## C13H13ClCuN2O2 (space group P-1)
r2SCAN+rVV10 results
n(N 2p) per atom summed over filled states: 3.5
centre of gravity of the occupied N 2p states with respect to the top of the valence band: -5.47 eV
n(H 1s) per atom summed over filled states: 0.6
centre of gravity of the occupied H 1s states with respect to the top of the valence band: -5.95 eV
n(Cu 3d) per atom summed over filled states: 9.3
centre of gravity of the occupied Cu 3d states with respect to the top of the valence band: -2.55 eV

## PbCsAsBr6 (space group P312)
r2SCAN+rVV10 shifted to the HSE06 gap results
ordinary refractive index at 589 nm: 2.18
refractive index n in the crystallographic c direction at λ = 589 nm: 2.13